Calculated properties

We ran r²SCAN+rVV10 on P4/mmm SrNb4O6(001) on Fm-3m Cu(100), fit 3 and found that its ideal work of separation (W<sub>sep</sub>) is 1.37 J m⁻², its shortest nearest-neighbor distance across the interface is 2.87 Å and its interfacial contact potential is -2.39 eV.
When Pm-3m TmMg(100) on Fm-3m TaN(100), fit 2 is calculated with r²SCAN+rVV10, the ideal work of separation (W<sub>sep</sub>) is 2.61 J m⁻², the shortest nearest-neighbor distance across the interface is 2.13 Å and the interfacial contact potential is 0.0161 eV.
We ran r²SCAN+rVV10 on ZrNi<sub>3</sub>(10-10) (P6<sub>3</sub>/mmc) on a Cu(100) (Fm-3m) substrate, lattice match 3 and found that its ideal work of separation (W<sub>sep</sub>) is 3.81 J m⁻², its shortest nearest-neighbor distance across the interface is 2.36 Å and its interfacial contact potential is 0.345 eV.
When SrBi<sub>2</sub>Ta<sub>2</sub>O<sub>9</sub>(100) (Cmc2<sub>1</sub>) on an IrP<sub>3</sub>(100) (Im-3) substrate is calculated with r²SCAN+rVV10, the ideal work of separation (W<sub>sep</sub>) is 1.50 J m⁻², the shortest nearest-neighbor distance across the interface is 1.59 Å and the interface dipole Δ is 0.394 eV.